RbVO2 (space group P4/mmm) by PBE -> total magnetic moment per atom 0.50 μ_B/atom
V2GeO4F2 (space group Pnma) by r2SCAN+rVV10 -> total magnetic moment per atom 0.44 μ_B/atom